Relaxed structures from a DFT study of Cu on In's site at the In core of the 30° Shockley partial in InP (F-43m)

They can include metastable forms and reference structures, such as a clean host or a free molecule. Learned potentials proposed many of the starting structures, and made any amorphous part.

The defect in the perfect supercell (CuIn287P288, charge +1, net moment 3 μB), relaxed in r2SCAN:
576
Lattice="21.7031 -20.4618 0 21.7031 20.4618 0 0 0 16.707" pbc="T T T"
P 21.703 -17.905 0
In 24.115 -17.051 -0.001
P 16.882 -14.498 -0.001
P 24.119 -14.492 -0.001
In 19.294 -13.643 0
P 12.058 -11.086 0
P 19.295 -11.084 -0.001
In 14.47 -10.232 0
In 21.707 -10.231 -0.001
P 14.47 -7.674 0
P 21.71 -7.672 -0.001
In 9.644 -6.822 0
In 16.882 -6.821 0
In 24.123 -6.82 -0.002
P 9.644 -4.264 0
P 16.881 -4.262 0
P 24.117 -4.262 -0.001
In 4.821 -3.41 0
In 12.056 -3.41 0
In 19.292 -3.408 -0.001
P 4.822 -0.852 0
P 12.056 -0.851 -0.001
P 26.527 -0.853 -0.001
P 40.99 -0.857 0.001
P 19.291 -0.849 0
In 7.234 0.002 -0.001
In 14.468 0.002 -0.001
In 21.703 0.001 -0.001
P 36.173 2.55 -0.001
P 7.235 2.561 -0.001
P 14.467 2.561 -0.001
P 21.702 2.559 0
P 28.938 2.556 0
In 9.646 3.415 -0.001
In 16.878 3.417 -0.001
In 24.114 3.411 0
In 31.351 3.403 0
In 38.584 3.405 0
P 9.649 5.975 -0.001
P 24.113 5.969 0.001
P 31.351 5.962 0
In 19.29 6.824 -0.001
In 26.526 6.82 0
In 33.761 6.817 0
P 19.287 9.381 0
P 26.524 9.378 0.001
In 21.699 10.231 0
In 28.937 10.228 0
P 21.693 12.789 0
P 28.935 12.787 0.001
In 24.108 13.641 0
P 24.11 16.199 0.001
In 19.281 17.047 -0.002
In 21.7 20.46 0
In 34.984 -6.829 2.015
In 20.499 -17.051 2.089
P 20.501 -14.493 2.088
P 27.733 -14.493 2.087
In 15.677 -13.644 2.088
In 22.913 -13.64 2.087
P 15.677 -11.085 2.088
P 22.916 -11.081 2.086
P 30.147 -11.082 2.085
In 10.852 -10.233 2.089
In 18.089 -10.231 2.088
In 25.329 -10.229 2.086
P 10.85 -7.675 2.089
P 18.09 -7.673 2.088
P 25.342 -7.671 2.081
P 32.566 -7.67 2.074
In 13.263 -6.822 2.089
In 20.503 -6.819 2.088
In 27.76 -6.82 2.075
P 6.026 -4.264 2.089
P 13.262 -4.263 2.088
P 20.499 -4.26 2.088
P 27.741 -4.264 2.083
P 34.967 -4.269 2.078
In 8.438 -3.41 2.088
In 15.674 -3.409 2.088
In 22.911 -3.409 2.087
In 30.154 -3.416 2.081
In 37.375 -3.413 2.086
P 1.202 -0.854 2.088
P 8.438 -0.852 2.088
P 15.673 -0.85 2.088
P 22.909 -0.851 2.088
P 30.148 -0.858 2.084
P 37.378 -0.854 2.088
In 3.615 0 2.088
In 10.85 0.002 2.087
In 18.084 0.004 2.088
In 25.321 0 2.087
In 32.563 -0.022 2.079
In 39.788 0 2.09
P 32.56 2.541 2.083
P 3.616 2.557 2.088
P 10.851 2.561 2.087
P 18.083 2.564 2.088
P 25.32 2.558 2.089
P 39.791 2.557 2.089
In 6.028 3.411 2.088
In 13.261 3.416 2.086
In 20.496 3.413 2.088
In 27.732 3.408 2.088
In 34.968 3.404 2.088
P 13.26 5.976 2.084
P 20.495 5.971 2.089
P 27.732 5.967 2.09
P 34.968 5.963 2.087
In 8.441 6.823 2.087
In 15.664 6.844 2.075
In 22.907 6.821 2.089
In 30.144 6.816 2.089
P 15.657 9.41 2.064
P 22.905 9.379 2.09
P 30.143 9.375 2.089
In 10.855 10.236 2.081
In 18.075 10.238 2.083
In 25.318 10.23 2.089
P 18.053 12.794 2.069
P 25.313 12.788 2.089
In 20.473 13.644 2.078
In 27.727 13.64 2.089
P 20.489 16.199 2.087
In 22.903 17.051 2.088
P 21.704 -17.904 4.177
In 24.115 -17.051 4.177
P 16.883 -14.494 4.176
P 24.116 -14.493 4.176
In 19.295 -13.64 4.176
In 26.527 -13.641 4.176
P 12.059 -11.086 4.176
P 19.297 -11.082 4.176
P 26.53 -11.084 4.175
In 14.471 -10.232 4.176
In 21.709 -10.23 4.175
In 28.942 -10.233 4.174
P 14.471 -7.673 4.177
P 21.715 -7.671 4.174
P 28.948 -7.674 4.172
In 9.642 -6.822 4.178
In 16.884 -6.82 4.177
In 24.129 -6.82 4.171
In 31.36 -6.822 4.168
P 9.643 -4.264 4.177
P 16.881 -4.261 4.177
P 24.121 -4.263 4.174
P 31.355 -4.266 4.174
P 38.581 -4.262 4.177
In 4.818 -3.411 4.176
In 12.055 -3.41 4.176
In 19.293 -3.407 4.177
In 26.533 -3.412 4.173
In 33.766 -3.418 4.172
P 4.82 -0.854 4.176
P 12.055 -0.852 4.176
P 26.53 -0.855 4.175
P 33.766 -0.86 4.176
P 40.994 -0.852 4.178
P 19.29 -0.847 4.177
In -0.001 0.001 4.178
In 7.232 -0.001 4.176
In 14.466 0.003 4.175
In 21.703 0.002 4.177
In 28.942 -0.004 4.174
In 36.175 -0.002 4.177
P 7.233 2.557 4.176
P 14.466 2.562 4.175
P 21.701 2.56 4.178
P 28.941 2.553 4.176
P 36.174 2.556 4.177
In 9.644 3.411 4.176
In 16.874 3.423 4.172
In 24.114 3.411 4.178
In 31.354 3.399 4.174
In 38.586 3.41 4.177
P 9.645 5.968 4.175
P 16.87 5.985 4.168
P 24.112 5.969 4.178
P 31.353 5.959 4.175
In 12.055 6.824 4.175
In 19.285 6.826 4.174
In 26.525 6.819 4.178
In 33.763 6.817 4.176
P 12.056 9.381 4.173
P 19.282 9.384 4.174
P 26.523 9.377 4.179
In 14.465 10.24 4.169
In 21.695 10.234 4.175
In 28.936 10.227 4.178
P 14.459 12.796 4.153
P 21.683 12.791 4.171
P 28.932 12.786 4.179
In 16.87 13.642 4.173
In 24.101 13.642 4.174
P 24.108 16.198 4.177
In 19.288 17.053 4.178
In 20.498 -17.051 6.265
P 20.499 -14.493 6.265
P 27.732 -14.495 6.264
In 15.678 -13.641 6.265
In 22.911 -13.641 6.265
P 15.678 -11.083 6.265
P 22.912 -11.083 6.264
P 30.144 -11.084 6.263
In 10.852 -10.234 6.265
In 18.091 -10.23 6.265
In 25.324 -10.232 6.264
P 10.851 -7.676 6.265
P 18.094 -7.671 6.264
P 25.33 -7.674 6.263
P 32.557 -7.675 6.263
In 13.263 -6.822 6.265
In 20.508 -6.819 6.264
In 27.741 -6.822 6.263
In 34.965 -6.82 6.265
P 6.023 -4.265 6.266
P 13.262 -4.263 6.265
P 20.501 -4.26 6.264
P 27.738 -4.265 6.264
P 34.968 -4.264 6.267
In 8.436 -3.412 6.265
In 15.674 -3.408 6.264
In 22.914 -3.41 6.264
In 30.148 -3.413 6.264
In 37.379 -3.411 6.267
P 1.204 -0.853 6.266
P 8.437 -0.854 6.265
P 22.912 -0.853 6.264
P 30.148 -0.856 6.265
P 37.379 -0.853 6.266
P 15.672 -0.849 6.264
In 3.615 0 6.265
In 10.848 -0.001 6.265
In 18.082 0.009 6.264
In 25.324 -0.002 6.264
In 32.56 -0.007 6.266
In 39.789 0.001 6.266
P 3.617 2.557 6.265
P 10.849 2.557 6.264
P 18.079 2.571 6.264
P 25.322 2.556 6.265
P 32.559 2.551 6.266
P 39.79 2.558 6.266
In 6.028 3.41 6.265
In 13.259 3.412 6.264
In 20.493 3.415 6.264
In 27.735 3.406 6.265
In 34.97 3.408 6.266
P 13.26 5.97 6.264
P 20.49 5.974 6.265
P 27.733 5.964 6.265
P 34.969 5.966 6.265
In 8.44 6.82 6.264
In 15.668 6.828 6.264
In 22.904 6.823 6.265
In 30.147 6.812 6.266
P 15.667 9.387 6.263
P 22.9 9.382 6.266
P 30.144 9.371 6.265
In 10.852 10.229 6.263
In 18.079 10.235 6.265
In 25.314 10.231 6.266
P 18.074 12.792 6.267
P 25.305 12.789 6.266
In 20.487 13.644 6.266
In 27.721 13.639 6.266
P 20.493 16.2 6.267
In 22.904 17.053 6.266
P 21.703 -17.904 8.354
In 24.115 -17.052 8.353
P 16.883 -14.494 8.354
P 24.116 -14.494 8.353
In 19.295 -13.641 8.354
In 26.527 -13.642 8.353
P 12.059 -11.087 8.354
P 19.296 -11.082 8.354
P 26.529 -11.084 8.352
In 14.471 -10.232 8.353
In 21.709 -10.23 8.353
In 28.941 -10.233 8.353
P 14.471 -7.674 8.353
P 21.714 -7.671 8.354
P 28.947 -7.675 8.354
In 9.642 -6.823 8.353
In 16.884 -6.82 8.352
In 24.128 -6.821 8.356
In 31.358 -6.823 8.357
P 9.643 -4.265 8.353
P 16.881 -4.261 8.352
P 24.12 -4.263 8.353
P 31.354 -4.266 8.355
P 38.58 -4.263 8.357
In 4.818 -3.412 8.355
In 12.055 -3.411 8.353
In 19.292 -3.407 8.351
In 26.533 -3.412 8.354
In 33.766 -3.419 8.362
P 4.82 -0.854 8.354
P 12.055 -0.852 8.353
P 26.53 -0.855 8.354
P 33.766 -0.861 8.357
P 40.994 -0.853 8.355
P 19.29 -0.847 8.351
In -0.002 0 8.354
In 7.232 -0.001 8.353
In 14.466 0.003 8.353
In 21.703 0.002 8.351
In 28.942 -0.005 8.355
In 36.175 -0.002 8.356
P 7.233 2.556 8.353
P 14.466 2.562 8.353
P 21.702 2.56 8.351
P 28.941 2.553 8.355
P 36.174 2.555 8.355
In 9.644 3.41 8.352
In 16.874 3.422 8.356
In 24.114 3.411 8.352
In 31.355 3.398 8.358
In 38.585 3.41 8.354
P 9.645 5.968 8.352
P 16.87 5.984 8.359
P 24.112 5.969 8.352
P 31.353 5.958 8.356
In 12.055 6.823 8.352
In 19.285 6.825 8.355
In 26.525 6.819 8.352
In 33.763 6.816 8.354
P 12.056 9.379 8.353
P 19.282 9.384 8.357
P 26.523 9.377 8.352
In 14.464 10.239 8.358
In 21.695 10.234 8.356
In 28.936 10.227 8.352
P 14.457 12.795 8.378
P 21.682 12.791 8.363
P 28.932 12.785 8.352
In 16.869 13.641 8.361
In 24.099 13.642 8.358
P 24.107 16.198 8.356
In 19.286 17.052 8.355
In 20.498 -17.052 10.442
P 20.5 -14.493 10.442
P 27.732 -14.494 10.441
In 15.677 -13.645 10.442
In 22.913 -13.641 10.442
P 15.677 -11.086 10.442
P 22.915 -11.082 10.442
P 30.145 -11.083 10.441
In 10.852 -10.233 10.441
In 18.089 -10.232 10.442
In 25.328 -10.23 10.442
P 10.85 -7.675 10.441
P 18.09 -7.673 10.441
P 25.34 -7.672 10.446
P 32.562 -7.673 10.45
In 13.263 -6.822 10.441
In 20.502 -6.819 10.441
P 6.025 -4.265 10.442
P 13.262 -4.263 10.441
P 20.499 -4.261 10.44
P 27.74 -4.265 10.444
In 8.438 -3.411 10.442
In 15.674 -3.41 10.441
In 22.911 -3.409 10.441
In 30.153 -3.417 10.447
In 37.373 -3.415 10.449
P 1.202 -0.854 10.443
P 8.438 -0.853 10.442
P 15.673 -0.851 10.441
P 22.909 -0.852 10.44
P 30.147 -0.859 10.445
P 37.377 -0.856 10.445
In 3.614 -0.001 10.442
In 10.85 0.001 10.442
In 18.084 0.004 10.44
In 25.321 0 10.441
In 39.787 -0.002 10.443
P 32.56 2.539 10.448
P 3.616 2.557 10.442
P 10.85 2.56 10.442
P 18.083 2.564 10.441
P 25.32 2.558 10.44
P 39.79 2.556 10.442
In 6.028 3.41 10.441
In 13.261 3.414 10.442
In 20.496 3.412 10.441
In 27.732 3.408 10.442
In 34.968 3.403 10.444
P 13.26 5.974 10.443
P 20.495 5.97 10.441
P 27.732 5.966 10.441
P 34.968 5.962 10.443
In 8.44 6.822 10.44
In 22.907 6.821 10.441
In 30.144 6.816 10.441
P 22.905 9.379 10.442
P 30.143 9.375 10.441
In 10.854 10.233 10.444
In 18.074 10.238 10.447
In 25.317 10.23 10.442
P 25.313 12.788 10.442
In 27.727 13.639 10.442
P 20.487 16.199 10.446
In 22.901 17.051 10.444
In 27.757 -6.821 10.451
In 34.981 -6.835 10.516
P 34.966 -4.274 10.456
In 32.564 -0.024 10.453
In 15.664 6.842 10.452
P 15.658 9.406 10.461
P 18.048 12.794 10.467
In 20.47 13.643 10.456
P 21.702 -17.906 12.531
In 24.115 -17.052 12.53
P 16.881 -14.499 12.531
P 24.118 -14.493 12.53
In 19.293 -13.644 12.53
In 26.531 -13.639 12.53
P 12.058 -11.086 12.53
P 19.294 -11.085 12.53
P 26.535 -11.081 12.531
In 14.47 -10.233 12.53
In 21.707 -10.231 12.53
In 28.948 -10.226 12.533
P 14.47 -7.674 12.53
P 21.71 -7.672 12.53
P 28.976 -7.67 12.542
In 9.644 -6.822 12.53
In 16.882 -6.821 12.53
In 24.123 -6.82 12.529
P 9.644 -4.264 12.53
P 16.881 -4.262 12.529
P 24.117 -4.262 12.529
P 31.36 -4.271 12.536
P 38.568 -4.273 12.539
In 4.82 -3.41 12.531
In 12.056 -3.411 12.53
In 19.292 -3.408 12.529
In 26.529 -3.411 12.531
P 4.821 -0.853 12.53
P 12.056 -0.852 12.53
P 26.527 -0.853 12.529
P 33.769 -0.891 12.545
P 40.989 -0.858 12.532
P 19.291 -0.849 12.529
In 7.233 0.001 12.53
In 14.467 0.001 12.53
In 21.703 0.001 12.529
In 28.939 -0.003 12.532
In 36.17 -0.012 12.536
P 36.172 2.548 12.533
P 7.235 2.56 12.53
P 14.467 2.561 12.53
P 21.702 2.559 12.529
P 28.938 2.555 12.53
In 9.646 3.414 12.53
In 16.877 3.416 12.53
In 24.114 3.41 12.529
In 31.351 3.403 12.53
In 38.584 3.404 12.531
P 9.648 5.974 12.529
P 16.877 5.977 12.531
P 24.113 5.968 12.53
P 31.351 5.962 12.53
In 12.058 6.83 12.531
In 19.29 6.824 12.53
In 26.526 6.819 12.53
In 33.762 6.817 12.53
P 12.061 9.389 12.533
P 19.287 9.381 12.53
P 26.524 9.377 12.53
In 21.699 10.231 12.531
In 28.937 10.228 12.53
P 21.692 12.788 12.533
P 28.934 12.786 12.53
In 24.107 13.641 12.531
P 24.11 16.198 12.531
In 19.278 17.046 12.535
In 21.699 20.459 12.531
In 31.41 -6.832 12.576
In 33.791 -3.466 12.584
In 14.453 10.301 12.552
In 16.799 13.628 12.56
P 14.353 12.858 12.721
In 20.492 -17.06 14.619
P 20.497 -14.5 14.618
P 27.745 -14.481 14.618
In 15.676 -13.644 14.619
In 22.909 -13.644 14.618
P 15.676 -11.085 14.618
P 22.913 -11.085 14.618
P 30.175 -11.056 14.617
In 10.852 -10.233 14.618
In 18.088 -10.232 14.618
In 25.325 -10.231 14.617
In 32.589 -10.157 14.614
P 10.851 -7.675 14.618
P 18.089 -7.673 14.618
P 25.331 -7.673 14.617
P 32.774 -7.597 14.612
In 13.263 -6.822 14.618
In 20.502 -6.82 14.618
In 27.746 -6.822 14.617
Cu 34.964 -6.815 14.62
P 34.963 -4.491 14.625
P 6.026 -4.264 14.619
P 13.263 -4.263 14.618
P 20.498 -4.261 14.618
P 27.736 -4.264 14.617
In 37.316 -3.466 14.622
In 8.439 -3.411 14.618
In 15.674 -3.41 14.618
In 22.91 -3.41 14.617
In 30.15 -3.415 14.618
P 1.204 -0.852 14.619
P 8.439 -0.852 14.618
P 15.674 -0.851 14.618
P 22.909 -0.852 14.618
P 30.145 -0.856 14.618
P 37.361 -0.891 14.62
In 3.618 0.003 14.619
In 10.851 0.001 14.618
In 18.085 0.003 14.618
In 25.321 0 14.618
In 32.56 -0.012 14.619
In 39.774 -0.022 14.62
P 32.557 2.549 14.619
P 39.783 2.541 14.619
P 3.621 2.562 14.618
P 10.851 2.56 14.618
P 18.084 2.563 14.618
P 25.32 2.558 14.618
In 6.034 3.419 14.618
In 13.262 3.412 14.618
In 20.497 3.412 14.618
In 27.732 3.409 14.618
In 34.967 3.405 14.619
P 13.262 5.973 14.617
P 20.496 5.97 14.618
P 27.731 5.967 14.619
P 34.967 5.964 14.619
In 8.457 6.841 14.617
In 15.669 6.832 14.618
In 22.908 6.821 14.619
In 30.144 6.816 14.619
P 15.667 9.392 14.617
P 22.906 9.379 14.619
P 30.143 9.375 14.619
In 18.08 10.235 14.619
In 25.318 10.23 14.619
P 18.069 12.791 14.62
P 25.314 12.788 14.619
In 20.484 13.642 14.62
In 27.728 13.64 14.619
P 20.491 16.198 14.62
In 22.906 17.053 14.619
P 14.362 12.868 16.518
In 26.532 -13.639 16.705
P 26.537 -11.079 16.704
In 28.95 -10.225 16.7
P 28.981 -7.668 16.69
In 31.417 -6.828 16.653
P 31.362 -4.269 16.7
P 38.572 -4.271 16.703
In 33.791 -3.459 16.659
In 26.529 -3.41 16.704
P 33.769 -0.886 16.695
In 28.939 -0.002 16.705
In 36.171 -0.01 16.704
P 16.877 5.977 16.705
In 12.059 6.833 16.702
P 12.062 9.394 16.698
In 14.454 10.308 16.678
In 16.806 13.631 16.684
